- α-cristobalite SiO$_{2}$(101) surface with 4.9 single silanol groups per nm², gain peak (mostly the antisymmetric C-H stretch of CH3 bonded to N; the lower in wavenumber of 2 such) in the infrared difference spectrum (after less before, reacting groups only, field normal to the surface, 20 cm-1 line width) of the step Zr-O-H* + Hf(NMe2)4 → Zr-O-Hf(NMe2)3* + HNMe2 (earlier: ZrCl4 binds at O-H and loses Cl as HCl, then H2O replaces the grafted group's Cl with OH, releasing HCl (three times)), A$_{cell}$ = 1.6 nm²: r²SCAN+rVV10 (remark: not checked against measurements; the product may have lower forms) infrared intensity gained (per cell, as that of one line of the same height) 55 km/mol